Computed values

- orthorhombic CuMn4AsTe3 (space group P222_1): r²SCAN+rVV10 ρ 5.60 g/cm^3, energy above the convex hull of competing phases 73 meV per atom, E_coh 3.58 eV atom⁻¹